Relaxed structures from a DFT study of interstitial F in a stack of amorphous Al2O3 between Ru(0001) electrodes

They can include metastable forms and reference structures, such as a clean host or a free molecule. Learned potentials proposed many of the starting structures, and made any amorphous part.

A periodic cell (Al56FO84Ru75), relaxed in r2SCAN:
216
Lattice="9.7515 0 0 0.3751 9.7442 0 0.039 -0.5959 27.3026" pbc="T T T"
Ru 3.34 0.402 0.019
Ru 5.948 1.023 0.04
Ru 1.439 2.352 0.034
Ru 4.008 2.948 0.018
Ru 2.145 4.979 0.027
Ru 5.517 8.201 0.027
Ru 7.442 0.63 2.043
Ru 8.184 3.198 2.031
Ru 6.301 5.141 1.987
Ru 8.946 5.789 2.033
Ru 1.829 6.453 2.048
Ru 7.059 7.757 2.003
Ru 9.711 8.411 1.999
Ru 2.562 9.062 2.04
Ru 0.313 1.246 2.054
Ru 2.937 1.909 2.12
Ru 5.55 2.567 2.068
Ru 1.039 3.835 2.126
Ru 3.674 4.49 2.087
Ru 4.423 7.086 2.066
Ru 5.184 9.696 2.067
Ru 7.338 6.149 4.034
Ru 8.183 8.94 4.043
Ru 0.41 6.872 4.052
Ru 3.303 0.384 4.223
Ru 5.948 1.041 4.211
Ru 8.558 1.688 4.203
Ru 4.065 2.987 4.224
Ru 6.68 3.648 4.195
Ru 9.293 4.309 4.223
Ru 2.18 4.939 4.226
Ru 4.833 5.574 4.204
Ru 2.926 7.544 4.199
Ru 5.589 8.172 4.207
Ru 1.064 9.478 4.229
Ru 1.444 2.327 4.26
F 8.525 7.282 5.59
Ru 4.799 -0.036 6.325
Ru 7.435 0.57 6.369
Ru 0.326 1.251 6.417
Ru 2.94 1.895 6.419
Ru 5.595 2.542 6.354
Ru 8.208 3.175 6.404
Ru 1.054 3.831 6.418
Ru 3.676 4.516 6.359
Ru 6.333 5.157 6.357
Ru 1.744 6.464 6.352
Ru 4.4 7.113 6.384
Ru 2.559 9.074 6.426
Ru 8.998 5.548 6.57
Ru 6.8 7.807 6.582
Ru 9.842 8.544 6.552
Ru 5.911 1.002 8.424
Ru 4.072 3.009 8.39
Ru 6.658 3.613 8.416
Ru 2.233 4.962 8.445
Ru 4.795 5.632 8.415
Ru 2.873 7.481 8.446
Ru 3.318 0.396 8.496
Ru 8.553 1.598 8.467
Ru 1.495 2.31 8.505
Ru 7.439 6.216 8.484
Ru 0.306 6.862 8.522
Ru 8.183 8.812 8.476
Ru 1.155 9.507 8.515
Ru 9.353 4.277 8.598
Ru 5.442 8.149 8.576
O 4.781 -0.018 9.968
O 6.265 3.391 10.313
O 8.661 1.108 10.514
Al 2.702 4.012 10.681
Al 7.842 7.212 10.835
O 1.579 2.503 11.058
Al 9.55 2.469 11.134
O 8.951 4.172 11.107
Al 7.121 4.431 11.376
O 7.29 8.797 11.373
Al 5.266 -0.059 11.693
O 6.601 6.12 11.657
O 4.003 3.639 11.901
Al 7.89 0.476 12.003
O 1.88 5.043 11.964
Al 9.917 5.206 12.22
O 9.101 6.767 12.165
O 6.335 1.213 12.387
O 3.941 1.058 12.465
Al 2.36 1.801 12.477
O 9.137 1.953 12.803
Al 5.342 2.666 12.77
O 4.94 8.448 12.791
O 6.91 3.65 12.935
Al 5.7 6.843 13.022
O 1.629 0.36 13.204
Al 3.118 4.573 13.255
O 9.021 9.237 13.312
O 4.286 5.944 13.482
Al 3.299 -0.294 13.694
O 2.366 2.933 13.798
O 9.478 4.494 13.805
Al 8.757 7.573 13.752
Al 9.751 0.67 14.038
Al 8.182 3.207 14.175
O 7.053 7.205 14.228
O 4.854 3.193 14.429
O 2.344 5.247 14.756
O 10.007 7 14.903
O 3.274 8.175 14.952
O 8.545 1.636 15.117
O 3.693 0.737 15.194
Al 0.636 5.224 15.151
Al 3.633 6.403 15.203
Al 3.337 2.505 15.255
O 0.564 -0.138 15.564
O 7.355 4.022 15.603
O 5.274 5.952 15.831
Al 5.563 4.144 15.891
Al 6.647 7.306 16.01
Al 1.217 7.916 16.114
O 1.875 2.322 16.417
O 7.951 8.652 16.425
Al 3.852 9.206 16.383
Al 7.742 0.702 16.472
O 3.961 3.567 16.626
O 9.79 4.758 16.649
O 6.232 1.422 16.84
O 2.57 6.804 16.756
Al 0.889 0.99 16.878
O 5.308 8.353 16.878
Al 8.137 4.591 17.157
O 7.524 6.351 17.343
O 2.133 -0.184 17.597
O 0.459 8.012 17.726
O 9.081 1.182 17.758
Al 2.677 3.097 17.811
O 6.183 3.992 17.806
Al 8.516 7.675 18.117
Al 5.635 2.281 18.168
Al 2.975 6.257 18.352
Al 5.643 7.882 18.548
O 3.903 1.967 18.643
O 4.719 6.36 18.606
O 8.63 3.943 18.837
O 2.542 4.641 18.815
O 1.243 2.556 18.996
O 7.221 8.572 19.025
Al 1.528 8.752 18.984
Al 9.217 2.259 19.215
Al 5.625 4.99 19.158
O 6.618 1.669 19.609
O 2.539 7.427 19.575
O 4.898 8.923 19.727
O 9.037 6.796 19.77
Al 1.653 3.875 20.138
Al 8.506 5.135 20.233
O 6.743 5.858 20.174
O 10.037 9.158 20.15
Al 6.123 0.011 20.266
Al 3.412 1.466 20.257
O 5.018 3.83 20.261
O 2.234 0.157 20.464
Al 3.57 8.239 20.804
Al 6.25 2.873 20.932
O 9.413 1.82 21.032
O 2.687 2.873 21.147
Al 8.884 8.067 21.063
O 7.767 3.803 21.195
O 0.518 4.754 21.156
O 4.81 1.016 21.288
O 7.252 -0.428 21.572
Al 0.708 0.362 21.552
Al 6.284 6.221 21.848
O 4.858 7.296 21.784
O 7.947 6.78 22.285
O 2.572 8.081 22.302
Al 8.414 2.6 22.358
O 6.485 2.361 22.602
O 9.872 8.793 22.581
Al 2.638 2.719 22.881
Al 0.584 4.793 22.945
O 1.638 1.269 23.01
Al 5.021 0.938 23.057
O 5.925 5.051 23.118
Al 7.931 -0.167 23.336
Al 4.108 7.743 23.383
O 4.199 2.431 23.58
O 9.101 3.755 23.561
O 2.131 4.236 23.574
Al 1.437 7.766 23.637
O 3.773 -0.228 23.716
O 8.658 1.387 23.697
O 0.389 6.34 23.725
Al 5.645 3.446 23.879
O 6.276 0.213 23.967
Al 8.448 6.698 24.003
O 2.955 6.757 24.344
O 5.622 7.427 24.318
Al 2.271 0.398 24.447
O 8.255 8.301 24.669
Al 5.902 5.799 24.867
Al 8.548 2.678 24.993
Al 2.87 5.122 25.022
O 1.503 8.94 24.956
O 6.797 3.031 25.141
O 4.615 4.595 25.1
O 7.621 5.682 25.119
Al 6.514 8.725 25.189
O 2.811 1.339 25.818
Ru 7.538 5.668 27.246
Ru 8.262 8.263 27.239
Ru 1.121 8.868 27.212
Ru 8.622 1.093 27.296
Ru 6.723 3.014 27.251
Ru 9.39 3.649 27.297
Ru 4.809 4.953 27.278
Ru 0.37 6.24 27.292
Ru 2.984 6.958 27.289

A periodic cell (Al56FO84Ru75), relaxed in r2SCAN:
216
Lattice="9.7515 0 0 0.3751 9.7442 0 0.039 -0.5959 27.3026" pbc="T T T"
Ru 5.963 1.015 0.022
Ru 1.446 2.348 0.024
Ru 4.019 2.945 0.006
Ru 2.15 4.978 0.026
Ru 5.543 8.19 0.028
Ru 4.8 -0.028 2.027
Ru 7.456 0.628 2.034
Ru 0.321 1.239 2.041
Ru 8.196 3.192 2.017
Ru 6.306 5.125 1.979
Ru 8.977 5.782 2.024
Ru 1.797 6.457 2.049
Ru 4.395 7.049 2.016
Ru 7.075 7.743 2.042
Ru 9.736 8.39 2.007
Ru 2.562 9.059 2.026
Ru 2.937 1.911 2.104
Ru 5.555 2.548 2.064
Ru 1.048 3.828 2.117
Ru 3.694 4.485 2.077
Ru 7.492 5.976 4.079
Ru 5.323 8.245 4.075
Ru 8.374 8.996 4.093
Ru 3.32 0.417 4.214
Ru 5.958 0.992 4.223
Ru 8.573 1.7 4.206
Ru 1.448 2.329 4.246
Ru 4.069 2.98 4.222
Ru 6.674 3.607 4.198
Ru 9.348 4.288 4.223
Ru 2.191 4.925 4.221
Ru 4.849 5.597 4.191
Ru 10.003 6.899 4.219
Ru 2.919 7.533 4.183
Ru 1.084 9.471 4.228
F 7.057 7.735 4.925
Ru 1.788 6.465 6.328
Ru 4.803 -0.076 6.372
Ru 7.451 0.592 6.405
Ru 0.305 1.243 6.399
Ru 2.945 1.896 6.399
Ru 5.599 2.535 6.357
Ru 8.202 3.206 6.402
Ru 1.056 3.847 6.386
Ru 3.7 4.513 6.355
Ru 6.337 5.145 6.373
Ru 8.929 5.798 6.414
Ru 4.438 7.1 6.406
Ru 9.675 8.401 6.448
Ru 2.563 9.052 6.4
Ru 7.044 7.759 6.887
Ru 5.885 1.008 8.44
Ru 4.073 3.009 8.394
Ru 6.659 3.618 8.432
Ru 2.229 4.959 8.419
Ru 4.801 5.614 8.434
Ru 2.885 7.489 8.425
Ru 1.121 9.485 8.442
Ru 3.305 0.383 8.477
Ru 8.594 1.644 8.462
Ru 1.466 2.321 8.456
Ru 9.358 4.297 8.485
Ru 0.325 6.86 8.48
Ru 7.501 6.122 8.595
Ru 5.414 8.18 8.627
Ru 8.291 8.872 8.618
O 4.753 0.009 9.999
O 6.282 3.35 10.328
O 8.661 1.075 10.5
Al 2.686 4.015 10.678
Al 7.828 7.206 10.875
O 1.572 2.51 11.06
Al 9.539 2.471 11.099
O 8.938 4.174 11.131
Al 7.115 4.429 11.38
O 7.28 8.803 11.385
Al 5.257 -0.052 11.716
O 6.581 6.116 11.685
O 3.995 3.649 11.899
Al 7.889 0.488 12.017
O 1.869 5.047 11.967
Al 9.906 5.2 12.236
O 9.091 6.764 12.189
O 6.329 1.217 12.402
O 3.932 1.064 12.478
Al 2.348 1.804 12.476
O 9.121 1.94 12.778
Al 5.333 2.672 12.772
O 4.933 8.455 12.817
O 6.897 3.655 12.943
Al 5.687 6.844 13.044
O 1.621 0.362 13.207
Al 3.106 4.575 13.256
O 9.012 9.237 13.323
O 4.266 5.953 13.491
Al 3.284 -0.288 13.705
O 2.357 2.933 13.799
O 9.475 4.487 13.822
Al 8.754 7.576 13.771
Al 9.744 0.675 14.034
Al 8.17 3.213 14.176
O 7.048 7.206 14.24
O 4.843 3.201 14.43
O 2.338 5.239 14.767
O 10.011 7.001 14.911
O 3.244 8.18 14.971
O 8.539 1.643 15.108
O 3.69 0.738 15.202
Al 0.631 5.223 15.164
Al 3.622 6.4 15.213
Al 3.33 2.508 15.255
O 0.555 -0.129 15.565
O 7.347 4.024 15.608
O 5.268 5.953 15.834
Al 5.557 4.146 15.89
Al 6.642 7.307 16.015
Al 1.239 7.925 16.104
O 1.873 2.326 16.419
O 7.952 8.652 16.423
Al 3.856 9.212 16.394
Al 7.743 0.703 16.464
O 3.963 3.562 16.632
O 9.782 4.761 16.661
O 6.23 1.417 16.834
O 2.571 6.794 16.765
Al 0.886 0.993 16.88
O 5.307 8.351 16.885
Al 8.128 4.591 17.162
O 7.516 6.354 17.348
O 2.133 -0.181 17.599
O 0.466 8.014 17.716
O 9.075 1.186 17.752
Al 2.68 3.092 17.814
O 6.184 3.989 17.811
Al 8.523 7.678 18.106
Al 5.636 2.277 18.162
Al 2.976 6.25 18.359
O 3.907 1.962 18.646
O 4.719 6.355 18.61
Al 5.652 7.87 18.552
O 8.628 3.941 18.84
O 2.544 4.633 18.819
O 1.243 2.548 18.995
O 7.229 8.572 19.023
Al 1.531 8.744 18.98
Al 9.214 2.258 19.211
Al 5.625 4.986 19.162
O 6.622 1.669 19.605
O 2.542 7.423 19.579
O 4.905 8.911 19.731
O 9.047 6.796 19.761
Al 1.653 3.866 20.137
O 10.04 9.165 20.138
Al 8.512 5.138 20.231
O 6.748 5.861 20.167
Al 6.129 0.008 20.262
Al 3.417 1.458 20.259
O 5.02 3.834 20.274
O 2.242 0.149 20.473
Al 3.577 8.231 20.81
Al 6.256 2.872 20.928
O 9.413 1.823 21.029
O 2.69 2.866 21.145
Al 8.893 8.067 21.051
O 7.769 3.808 21.196
O 0.522 4.751 21.153
O 4.818 1.01 21.285
Al 0.709 0.368 21.543
O 7.261 -0.431 21.566
Al 6.296 6.215 21.843
O 4.873 7.293 21.796
O 7.96 6.773 22.274
O 2.586 8.057 22.307
Al 8.417 2.603 22.356
O 6.492 2.357 22.597
O 9.886 8.794 22.568
Al 2.645 2.717 22.878
Al 0.592 4.79 22.941
O 1.642 1.269 23.006
Al 5.026 0.931 23.053
O 5.95 5.05 23.12
Al 7.941 -0.169 23.323
Al 4.117 7.734 23.395
O 4.207 2.426 23.573
O 9.109 3.753 23.56
O 2.142 4.236 23.568
Al 1.442 7.765 23.635
O 3.778 -0.233 23.711
O 8.663 1.385 23.69
O 0.4 6.337 23.721
Al 5.651 3.442 23.871
O 6.284 0.207 23.96
Al 8.458 6.692 23.991
O 5.625 7.419 24.346
Al 2.277 0.398 24.438
O 2.96 6.761 24.368
O 8.27 8.296 24.645
Al 5.924 5.785 24.869
Al 8.554 2.671 24.988
Al 2.877 5.116 25.021
O 1.506 8.943 24.95
O 6.806 3.036 25.133
O 4.621 4.59 25.083
O 7.645 5.691 25.13
Al 6.545 8.718 25.184
O 2.819 1.345 25.804
Ru 6.726 3.003 27.245
Ru 1.117 8.864 27.193
Ru 3.373 -0.199 27.299
Ru 8.626 1.09 27.289
Ru 9.406 3.644 27.281
Ru 4.818 4.939 27.258
Ru 7.53 5.66 27.269
Ru 0.377 6.234 27.287
Ru 2.986 6.95 27.27
Ru 8.259 8.263 27.272

A periodic cell (Al56FO84Ru75), relaxed in r2SCAN:
216
Lattice="9.7515 0 0 0.3751 9.7442 0 0.039 -0.5959 27.3026" pbc="T T T"
Ru 3.343 0.424 0.013
Ru 5.936 1.033 0.042
Ru 1.443 2.365 0.031
Ru 4.009 2.962 0.01
Ru 2.15 4.992 0.038
Ru 0.336 6.833 0.009
Ru 5.511 8.215 0.021
Ru 7.436 0.608 2.026
Ru 0.312 1.26 2.025
Ru 8.166 3.235 2.002
Ru 6.313 5.162 2.013
Ru 7.046 7.738 2.009
Ru 9.692 8.389 2.013
Ru 2.584 9.055 2.018
Ru 4.81 -0.042 2.062
Ru 2.946 1.923 2.112
Ru 5.549 2.582 2.068
Ru 1.036 3.855 2.125
Ru 3.68 4.497 2.094
Ru 8.942 5.81 2.06
Ru 1.809 6.468 2.065
Ru 4.42 7.086 2.059
Ru 8.521 1.835 4.047
Ru 8.094 8.752 4.044
Ru 1.185 9.447 4.054
Ru 3.297 0.389 4.217
Ru 5.953 1.058 4.216
Ru 1.429 2.328 4.242
Ru 4.064 2.999 4.228
Ru 6.692 3.647 4.195
Ru 9.285 4.297 4.22
Ru 2.188 4.945 4.231
Ru 4.809 5.595 4.213
Ru 7.42 6.257 4.21
Ru 0.294 6.913 4.209
Ru 2.934 7.564 4.195
Ru 5.575 8.175 4.207
F 8.949 0.178 5.54
Ru 4.779 -0.01 6.341
Ru 6.314 5.153 6.335
Ru 1.803 6.466 6.348
Ru 2.942 1.933 6.448
Ru 5.566 2.572 6.365
Ru 8.205 3.177 6.393
Ru 1.057 3.864 6.419
Ru 3.685 4.52 6.374
Ru 8.956 5.786 6.381
Ru 4.427 7.112 6.367
Ru 7.071 7.759 6.4
Ru 2.504 9.072 6.402
Ru 7.206 0.688 6.536
Ru 0.468 1.423 6.564
Ru 9.737 8.188 6.56
Ru 4.075 3.05 8.446
Ru 6.671 3.65 8.411
Ru 4.816 5.642 8.399
Ru 7.449 6.236 8.44
Ru 2.902 7.503 8.425
Ru 5.526 8.188 8.441
Ru 3.291 0.362 8.483
Ru 5.811 1.064 8.508
Ru 8.57 1.653 8.504
Ru 9.313 4.3 8.501
Ru 2.236 4.983 8.456
Ru 8.182 8.808 8.474
Ru 1.102 9.473 8.498
Ru 1.492 2.364 8.572
Ru 0.309 6.842 8.553
O 4.741 -0.084 9.975
O 6.249 3.398 10.306
O 8.69 1.082 10.524
Al 2.71 4.037 10.696
Al 7.839 7.196 10.821
O 1.583 2.521 11.063
Al 9.548 2.482 11.124
O 8.936 4.181 11.122
O 7.294 8.79 11.349
Al 7.112 4.426 11.38
Al 5.263 -0.074 11.684
O 6.593 6.119 11.654
O 4.004 3.645 11.913
Al 7.892 0.467 11.998
O 1.878 5.052 11.981
Al 9.911 5.204 12.231
O 9.096 6.766 12.163
O 6.334 1.205 12.368
O 3.943 1.058 12.464
Al 2.361 1.804 12.476
O 9.138 1.96 12.801
Al 5.337 2.654 12.773
O 4.945 8.446 12.802
O 6.902 3.642 12.936
Al 5.702 6.838 13.027
O 1.63 0.36 13.2
Al 3.118 4.571 13.268
O 9.019 9.236 13.311
O 4.285 5.944 13.49
Al 3.298 -0.295 13.695
Al 8.761 7.571 13.75
O 2.367 2.929 13.803
O 9.477 4.495 13.815
Al 9.751 0.672 14.033
Al 8.182 3.203 14.171
O 7.058 7.199 14.229
O 4.856 3.186 14.433
O 2.349 5.24 14.771
O 10.016 7.001 14.899
O 3.264 8.174 14.957
O 8.542 1.633 15.114
O 3.697 0.732 15.195
Al 0.639 5.224 15.157
Al 3.637 6.4 15.211
Al 3.34 2.5 15.259
O 0.566 -0.135 15.56
O 7.359 4.018 15.604
O 5.279 5.947 15.834
Al 5.568 4.139 15.891
Al 6.652 7.302 16.01
Al 1.233 7.919 16.105
O 1.88 2.321 16.421
O 7.957 8.648 16.422
Al 3.858 9.203 16.386
Al 7.745 0.698 16.469
O 3.97 3.559 16.632
O 9.792 4.762 16.656
O 6.233 1.414 16.839
O 2.58 6.803 16.762
Al 0.892 0.988 16.878
O 5.313 8.348 16.879
Al 8.138 4.588 17.158
O 7.526 6.349 17.346
O 2.139 -0.184 17.597
O 0.468 8.011 17.719
O 9.084 1.182 17.754
Al 2.684 3.092 17.815
O 6.192 3.988 17.809
Al 8.526 7.674 18.111
Al 5.639 2.277 18.166
Al 2.982 6.253 18.357
Al 5.653 7.874 18.548
O 3.91 1.963 18.648
O 4.726 6.355 18.608
O 8.636 3.941 18.838
O 2.547 4.636 18.817
O 1.249 2.551 18.998
O 7.231 8.571 19.021
Al 1.537 8.745 18.981
Al 9.221 2.256 19.213
Al 5.633 4.987 19.159
O 6.626 1.668 19.607
O 2.548 7.424 19.579
O 4.91 8.912 19.732
O 9.048 6.795 19.766
Al 1.657 3.87 20.138
O 10.047 9.161 20.143
Al 8.515 5.135 20.231
O 6.752 5.86 20.172
Al 6.133 0.008 20.263
Al 3.419 1.463 20.261
O 5.026 3.831 20.267
O 2.246 0.152 20.471
Al 3.581 8.234 20.812
Al 6.258 2.871 20.93
O 9.417 1.821 21.031
O 2.694 2.872 21.148
Al 8.896 8.067 21.057
O 7.773 3.806 21.195
O 0.525 4.753 21.156
O 4.821 1.013 21.285
Al 0.715 0.365 21.547
O 7.265 -0.429 21.567
Al 6.298 6.219 21.847
O 4.877 7.299 21.8
O 7.959 6.779 22.283
O 2.587 8.066 22.308
Al 8.42 2.603 22.358
O 6.493 2.363 22.601
O 9.886 8.793 22.574
Al 2.645 2.719 22.882
Al 0.592 4.793 22.945
O 1.644 1.269 23.004
Al 5.027 0.936 23.055
O 5.948 5.057 23.127
Al 7.944 -0.168 23.329
Al 4.118 7.74 23.399
O 4.208 2.432 23.574
O 9.108 3.757 23.561
O 2.139 4.235 23.576
Al 1.447 7.765 23.638
O 3.781 -0.227 23.716
O 8.665 1.387 23.693
O 0.399 6.34 23.724
Al 5.651 3.447 23.875
O 6.287 0.21 23.957
Al 8.458 6.697 24
Al 2.277 0.403 24.442
O 2.962 6.757 24.361
O 5.62 7.427 24.361
O 8.266 8.3 24.661
Al 5.919 5.79 24.878
Al 8.556 2.675 24.991
Al 2.879 5.117 25.027
O 1.513 8.943 24.95
O 6.807 3.042 25.138
O 4.621 4.593 25.094
O 7.641 5.696 25.138
Al 6.534 8.736 25.193
O 2.806 1.367 25.799
Ru 6.71 3.031 27.244
Ru 8.269 8.293 27.233
Ru 1.099 8.884 27.197
Ru 8.622 1.099 27.28
Ru 9.398 3.666 27.291
Ru 4.807 4.953 27.285
Ru 7.536 5.668 27.264
Ru 2.987 6.947 27.283

A periodic cell (Al56FO84Ru75), relaxed in r2SCAN:
216
Lattice="9.7515 0 0 0.3751 9.7442 0 0.039 -0.5959 27.3026" pbc="T T T"
Ru 3.368 0.409 0.013
Ru 5.973 1.04 0.031
Ru 8.603 1.698 0.002
Ru 1.458 2.361 0.03
Ru 4.031 2.953 0.032
Ru 2.186 4.985 0.03
Ru 0.362 6.818 0
Ru 5.535 8.195 0.011
Ru 0.318 1.241 2.042
Ru 8.197 3.192 2.04
Ru 6.337 5.158 2.033
Ru 7.081 7.738 2.021
Ru 9.686 8.37 1.991
Ru 2.578 9.047 2.027
Ru 5.26 9.68 2.015
Ru 7.477 0.599 2.054
Ru 2.967 1.925 2.1
Ru 5.577 2.577 2.086
Ru 1.047 3.889 2.067
Ru 3.706 4.497 2.101
Ru 8.947 5.795 2.057
Ru 1.832 6.468 2.058
Ru 4.443 7.085 2.064
Ru 3.599 0.303 4.077
Ru 1.385 2.598 4.129
Ru 0.892 9.293 4.094
Ru 5.984 1.034 4.232
Ru 8.607 1.686 4.221
Ru 4.081 2.986 4.237
Ru 6.717 3.634 4.217
Ru 9.308 4.291 4.219
Ru 2.199 4.954 4.238
Ru 4.837 5.594 4.226
Ru 7.441 6.226 4.22
Ru 0.287 6.88 4.215
Ru 2.962 7.566 4.202
Ru 5.589 8.162 4.218
Ru 8.209 8.807 4.209
F 1.856 0.814 4.965
Ru 4.803 -0.043 6.372
Ru 7.452 0.621 6.385
Ru 5.599 2.554 6.37
Ru 8.218 3.198 6.412
Ru 1.072 3.837 6.43
Ru 3.711 4.505 6.39
Ru 6.333 5.142 6.352
Ru 8.959 5.795 6.38
Ru 1.816 6.464 6.357
Ru 4.452 7.092 6.4
Ru 7.068 7.736 6.4
Ru 9.717 8.4 6.409
Ru 0.252 1.274 6.547
Ru 2.59 8.969 6.548
Ru 3.012 1.964 6.568
Ru 5.914 1.003 8.443
Ru 6.685 3.636 8.421
Ru 4.848 5.62 8.434
Ru 7.463 6.242 8.441
Ru 8.214 8.799 8.431
Ru 3.33 0.361 8.533
Ru 8.57 1.642 8.495
Ru 4.126 3.024 8.476
Ru 9.339 4.319 8.486
Ru 2.239 4.961 8.451
Ru 0.319 6.874 8.466
Ru 2.925 7.465 8.472
Ru 5.565 8.174 8.473
Ru 1.094 9.441 8.503
Ru 1.474 2.352 8.558
O 4.817 -0.061 9.966
O 6.201 3.411 10.309
O 8.63 1.113 10.52
Al 2.675 4.043 10.694
Al 7.816 7.208 10.824
O 1.55 2.523 11.056
Al 9.518 2.49 11.127
O 8.911 4.188 11.12
Al 7.087 4.434 11.375
O 7.284 8.79 11.389
Al 5.26 -0.068 11.697
O 6.572 6.125 11.652
O 3.974 3.644 11.909
Al 7.877 0.476 12.014
O 1.854 5.055 11.985
Al 9.888 5.212 12.227
O 9.078 6.773 12.158
O 6.319 1.211 12.393
O 3.925 1.059 12.45
Al 2.346 1.811 12.466
O 9.117 1.961 12.801
Al 5.319 2.664 12.769
O 4.925 8.45 12.8
O 6.884 3.651 12.932
Al 5.685 6.845 13.028
O 1.615 0.369 13.197
Al 3.097 4.574 13.267
O 9.013 9.244 13.319
O 4.267 5.947 13.486
Al 3.28 -0.289 13.69
Al 8.746 7.578 13.747
O 2.348 2.93 13.801
O 9.458 4.5 13.812
Al 9.742 0.681 14.037
Al 8.164 3.209 14.17
O 7.043 7.206 14.228
O 4.835 3.197 14.427
O 2.333 5.242 14.772
O 10.002 7.006 14.897
O 3.25 8.179 14.954
O 8.536 1.642 15.117
O 3.684 0.738 15.189
Al 0.622 5.228 15.154
Al 3.622 6.405 15.207
Al 3.324 2.506 15.255
O 0.559 -0.129 15.562
O 7.341 4.023 15.602
O 5.265 5.955 15.831
Al 5.552 4.146 15.888
Al 6.641 7.309 16.008
Al 1.22 7.923 16.102
O 1.87 2.327 16.422
O 7.948 8.654 16.422
Al 3.847 9.209 16.381
Al 7.738 0.704 16.471
O 3.959 3.565 16.629
O 9.774 4.768 16.653
O 6.227 1.421 16.842
O 2.57 6.809 16.761
Al 0.885 0.993 16.879
O 5.303 8.356 16.875
Al 8.121 4.592 17.158
O 7.513 6.356 17.345
O 2.133 -0.177 17.597
O 0.46 8.017 17.718
O 9.078 1.186 17.758
Al 2.678 3.097 17.815
O 6.183 3.996 17.809
Al 8.518 7.678 18.11
Al 5.635 2.285 18.169
Al 2.979 6.259 18.354
Al 5.647 7.885 18.543
O 3.906 1.971 18.649
O 4.723 6.364 18.609
O 8.627 3.944 18.838
O 2.547 4.643 18.818
O 1.244 2.56 18.999
O 7.225 8.577 19.021
Al 1.531 8.75 18.978
Al 9.217 2.263 19.215
Al 5.628 4.995 19.162
O 6.622 1.674 19.61
O 2.544 7.43 19.576
O 4.904 8.923 19.727
O 9.043 6.798 19.764
Al 1.659 3.876 20.14
O 10.044 9.163 20.145
Al 8.513 5.138 20.232
O 6.75 5.86 20.176
Al 6.13 0.013 20.264
Al 3.419 1.466 20.261
O 5.025 3.835 20.269
O 2.241 0.158 20.468
Al 3.578 8.24 20.805
Al 6.26 2.879 20.933
O 9.418 1.823 21.033
O 2.694 2.874 21.149
Al 8.894 8.069 21.057
O 7.776 3.808 21.199
O 0.525 4.757 21.157
O 4.817 1.013 21.29
Al 0.715 0.366 21.548
O 7.263 -0.427 21.567
O 4.873 7.298 21.789
Al 6.298 6.222 21.851
O 7.96 6.782 22.285
O 2.587 8.079 22.304
Al 8.422 2.604 22.359
O 6.494 2.363 22.603
O 9.885 8.794 22.575
Al 2.649 2.721 22.883
Al 0.594 4.794 22.947
O 1.649 1.271 23.011
Al 5.03 0.939 23.057
O 5.952 5.054 23.127
Al 7.944 -0.168 23.329
Al 4.123 7.743 23.388
O 4.21 2.433 23.581
O 9.113 3.754 23.564
O 2.144 4.239 23.573
Al 1.45 7.766 23.635
O 3.785 -0.228 23.718
O 8.667 1.385 23.693
O 0.402 6.341 23.726
Al 5.657 3.447 23.883
O 6.289 0.211 23.959
Al 8.462 6.701 24.002
O 2.968 6.76 24.346
O 5.633 7.424 24.334
Al 2.282 0.4 24.446
O 8.271 8.304 24.666
Al 5.927 5.794 24.876
Al 8.557 2.669 24.992
Al 2.888 5.124 25.018
O 1.513 8.942 24.953
O 6.811 3.036 25.146
O 4.63 4.596 25.1
O 7.649 5.696 25.139
Al 6.532 8.73 25.188
O 2.83 1.34 25.815
Ru 8.27 8.287 27.246
Ru 1.128 8.859 27.197
Ru 6.734 3.027 27.266
Ru 9.394 3.66 27.289
Ru 4.838 4.951 27.29
Ru 7.536 5.656 27.269
Ru 3.008 6.951 27.294
